Calculated properties

gaseous CHF2CN (name: difluoroacetonitrile) was studied in G0W0@ωB97X-D3(BJ)//ωB97X-D3(BJ) (remark: not checked against measurements), where its binding energy of occupied level 6 (counted from the highest, with levels of like energy grouped) equals 20.2 eV, its binding energy of occupied level 7 (counted from the highest, with levels of like energy grouped) equals 20.5 eV, its binding energy of occupied level 8 (counted from the highest, with levels of like energy grouped) equals 21.2 eV, its binding energy of occupied level 9 (counted from the highest, with levels of like energy grouped) equals 25.6 eV, its binding energy of occupied level 10 (counted from the highest, with levels of like energy grouped) equals 29.4 eV and its binding energy of occupied level 11 (counted from the highest, with levels of like energy grouped) equals 38.7 eV.